DFT results

Calculations on splitting of SiHCH₃* into co-products CH₃* and SiH* on the (111) face of copper with harmonic transition-state theory on rev-vdW-DF2 (remark: this method missed its lab check on barriers) yield a log10(kf/s⁻¹) at 200 °C of 0.3, a log10(kf/s⁻¹) at 300 °C of 2.5, a log10(kf/s⁻¹) at 400 °C of 4.1 and a lg(k_rev/s⁻¹) at 300 °C, site-normalised, unit coverages of 9.7.